First-principles data

PBE+D4 gives a sheet of tolbachite (CuCl2) [C2/m] (1 layer) a magnetic moment per atom of 0.33 μ_B/atom.